- Si vacancy defect near the (001) Si/HfO2 interface, 4.6 Å into the Si from interface 2, the lower (001) face of Si against HfO2, at a site bonded to 4 Si, Fermi level at the VBM of Si, against Si: HSE06 (remark: one site in one model; the defect moves or rebonds away from this site; not converged with the cell's size; not checked against measurements) formation energy (charge -2) 5.33 eV
- reaction ScCp3* → ScCp2* + (Cp)* on Al/Sc-terminated Al3Sc(111) precovered with 3.4 C2H5 per nm², lateral cell area: 2.03 nm²: harmonic transition-state theory on optB88-vdW//rev-vdW-DF2 (remark: the same calculation in rev-vdW-DF2 missed its lab check on clean surfaces' barriers; the layer rearranges into a higher form than its reference, and a lower one may exist; any barrier to entering the layer is left out; only an estimate, as no saddle converged; may be too fast, as any rise to the separated fragments isn't counted) log10 of the reaction probability per collision from the gas (300 °C, if the layer doesn't block it) 0.0
- wurtzite AlN, B-Ca pair (B_{Al}–Ca_{Al}), charge +1, spin 1, about C1 symmetry, nucleus: Ca with 5 N at 2.18 to 2.92 Å, part of the defect, 2.92 Å from the atom with the most spin: r2SCAN on HSE06 geometries quadrupole coupling eQVzz/h of ⁴³Ca -3.79 MHz, net spin on the atom (in its Voronoi cell) 0.046 electrons
- second transition state of Si-Si bond rupture in SiH(SiH3)2-SiH3, modelling silicon, by OH⁻(aq), 4 further explicit waters, etchant at 1 mol/L, associative path; at this point: Si-Si breaks: ωB97M-V/SMD//B3LYP-D4 Si-Si Wiberg bond order (bond to the leaving group) 0.32, intrinsic atomic orbital charge on the central Si 0.55 e, intrinsic atomic orbital charge on the leaving Si -0.14 e
- amorphous multicomponent oxide with In, Ga and Zn cations in a mole ratio of 3:2:1, O atom (bonded to 1 In, 1 Ga and 1 Zn at 1.82 to 2.06 Å), defect-free quenched configuration #7: r2SCAN with semicore states (remark: such values missed their lab check; a learned potential made the glass) quadrupole coupling C_Q of ¹⁷O 3.75 MHz
- periclase (MgO), Al-Ti pair (Al_{Mg}–Ti_{Mg}), charge +1, spin 1, about C2v symmetry, nucleus: O with 1 Al at 1.96 Å, 4 Mg at 2.08 to 2.30 Å and 1 Ti at 2.16 Å, 2.16 Å from the atom with the most spin, mean of 2 alike: r2SCAN on HSE06 geometries quadrupole coupling eQVzz/h of ¹⁷O -1.30 MHz, net spin on the atom (in its Voronoi cell) 0.041 electrons
- SnSSe (Se-Sn-S from the bottom) on GaSe bilayer with the GaSe layer on AbbA and the SnSSe layer on CaB sites, sites labeled bottom to top, uppercase for anions and lowercase for cations, strained to the same lattice parameter: HSE06-D3(BJ) on r2SCAN+rVV10 geometries (remark: not checked against measurements) electrostatic potential step (vacuum above minus below) -316.7 mV
- free-standing (001) slab of tetragonal (P42/nmc) ZrO2 with 6 cation layers, Miller indices referred to a 3.6 × 3.6 × 5.2 Å cell, 2 NH3 adsorbed per 26 Å² surface cell on each side: r2SCAN+rVV10 (remark: not checked against measurements; the bare film is only metastable; it may have no barrier to the lower form; only metastable) energy change from the bare film (per NH3 taken up, negative if favorable) -0.960 eV
- amorphous In-Zn oxide (In:Zn = 1:2), O atom (bonded to 1 In and 3 Zn; 2.40 Å from the defect) at an O vacancy (charge 0; the missing O was bonded to 2 In and 2 Zn; nearest metals Zn at 1.5 Å, Zn at 1.6 Å, In at 2.3 Å, In at 2.6 Å and Zn at 2.9 Å): LAK on r2SCAN geometries (remark: such values missed their lab check; a learned potential made the glass) quadrupole coupling C_Q of ¹⁷O 1.59 MHz
- the gas-phase reaction Ti(NMe2)3(O2CH) → Ti(NMe2)3 + O2CH: CCSD(T)//PBE0-D3(BJ) (remark: not checked against measurements; a large T1 diagnostic; the program warned about an electronic state) bond dissociation enthalpy at 298 K 512.5 kJ/mol
- RhAl (Pm-3m), randomly placed Cl atoms on Rh sites, 11.8 per 100 lattice sites, or 24% of the Rh sites, atoms at rest, averaged over directions: r2SCAN + Kubo-Greenwood on PBEsol geometries (remark: the lattice partly rebuilt itself on relaxing; a cell changed shape, which a film might not allow; not fully relaxed) residual resistivity 286 μΩ cm, residual resistivity per defect concentration 24 μΩ cm per % of sites
- Si(111), with one Cl on each top Si atom, surface Si atom (bonded to 3 Si, and to Si of the adsorbate; 1.9 Å below the adsorbate-free surface's top heavy atom) beside reacted Si2H6 (split into SiH3 (on Si) and ClH3Si (with Cl from the slab, with no bond to the surface)), coverage 0.87 per nm²: r2SCAN+rVV10 (remark: other products may be lower) bond length Si-Si 2.36 Å, bond length Si-Si (to the adsorbate) 2.37 Å
- beta-Si3N4, O-vacancy pair (O_{N}–V_{N}), on N bonded to 3 Si at 1.73 Å on average and N bonded to 3 Si at 1.74 Å on average, magnetization 0 μB per cell at charge 0 and 1 μB per cell at charge -1, not the lowest-energy form at charge -1: DD-r2SCAN transition level above valence band (0/-1) 5.08 eV, transition level below conduction band (0/-1) 1.87 eV
- N_O in amorphous Ga-Zn oxide (Ga:Zn = 2:1): HSE06 (remark: a learned potential made the glass; not checked against measurements, and a related check on crystals missed; a single hole may be bound too weakly) standard deviation over sites of the effective correlation energy U 0.51 eV
- 5-atom W cluster on the bare RuAl(110) surface, adsorption only, no surface reaction: PBEsol (remark: the same calculation in r2SCAN+rVV10 missed its lab check) energy of the heaped or upright form less the flat-lying form -0.52 eV
- GaAlAs2 (P-4m2) with Si on 3.12% of the Ga sites (3.4×10²⁰ cm⁻³), ordered alloy, periodic array of neutral dopants, at the undoped r2SCAN lattice, no spin-orbit coupling: r2SCAN (remark: the same calculation in HSE06 missed its lab check) computed change in the band gap (undoped host with as many electrons in jellium) -0.002 eV
- baddeleyite-type HfO2, Ca-Cu pair (Ca_{Hf}–Cu_{i}), charge +2, spin 1/2, about C1 symmetry, nucleus: Hf with 7 O at 2.07 to 2.18 Å, 2.07 Å from the atom with the most spin: DD-PBE0 on HSE06 geometries net spin on the atom (in its Voronoi cell) -0.018 electrons
- B1 PbSe, P at the Se position (P_{Se}), under the most favourable growth conditions for the dopant, Δμ_P = -0.04 eV and Δμ_Se = -1.31 eV relative to the elemental phases: r2SCAN+rVV10 with HSE06 band edges + a hydrogenic model with r2SCAN's band mass (remark: not checked against measurements) formation energy with Fermi level at valence band top (charge 0) 0.61 eV
- orthorhombic CaSi (Cmcm, No. 63), N-vacancy pair (N_{i}–V_{Ca}): r2SCAN + defect scattering theory (remark: not checked against measurements) residual resistivity in the dilute limit (averaged over directions) 75.7 μΩ cm per at.%, residual resistivity in the dilute limit (along a) 67.2 μΩ cm per at.%, residual resistivity in the dilute limit (along b) 115 μΩ cm per at.%, residual resistivity in the dilute limit (along c) 44.9 μΩ cm per at.%
- a bilayer of PtSSe (Se-Pt-S from the bottom) on PtSSe (S-Pt-Se from the bottom) in AbC BcA stacking, sites lettered from the bottom, anions in capitals: r2SCAN+rVV10 (remark: not checked against measurements) valence band maximum relative to the vacuum above (at 0.25 of the way from Γ to K) -6.447 eV, share of the valence band maximum on layer 1 from the bottom 50 %, share of the valence band maximum on layer 2 from the bottom 50 %, conduction band minimum relative to the vacuum above (at 0.80 of the way from Γ to K) -5.117 eV, share of the conduction band minimum on layer 1 from the bottom 50 %, share of the conduction band minimum on layer 2 from the bottom 50 %
- initially bare W(110), after adding 14.2 O per nm², one impact of a neutral 15 eV Ar atom, incident along the normal, aimed at a point 0.1 Å from the highest atom, which is O, on a line that passes 0.11 Å from O 1.2 Å above the top and 1.60 Å from W at the top, slab at 0 K, at the moment of the greatest force on the projectile: RPBE on r2SCAN geometries (remark: not checked against measurements; one trajectory, not a mean) potential energy (relative to the slab at rest and the projectile far away) 8.20 eV
- amorphous ternary oxide containing indium and zinc in a mole ratio of 1 to 3, Zn atom (bonded to 4 O at 1.90 to 2.03 Å) (the lower in coupling of 2 such), defect-free quenched configuration #7: r2SCAN with semicore states (remark: such values missed their lab check; a learned potential made the glass; the sign means little, as η is near 1) quadrupole coupling C_Q of ⁶⁷Zn -15.6 MHz
- bare InP(110) following nitrogen adsorption, 1.4 × 10¹⁴ cm⁻² N added, reaction NH3(g) → N(surface) + 3/2 H2(g), A = 1.47 nm² per surface cell: HSE06//r2SCAN+rVV10 (remark: r2SCAN+rVV10 missed its lab check on metals; a rebuilt layer, which a real surface needn't reach; this coverage is unstable against its neighbours, or a lower structure was missed) mean reaction energy (from zero up to this coverage) 1.95 eV
- amorphous multicomponent oxide with In, Ga and Zn cations in a mole ratio of 2:1:3, O atom (bonded to 2 In, 1 Ga and 2 Zn; 3.34 Å from the defect) at an O vacancy (charge +2; the missing O was bonded to 2 In and 1 Zn; nearest metals In at 2.3 Å, In at 2.5 Å, Zn at 2.8 Å, Ga at 2.9 Å and Ga at 3.0 Å): LAK on r2SCAN geometries (remark: such values missed their lab check; a learned potential made the glass) quadrupole coupling C_Q of ¹⁷O 3.40 MHz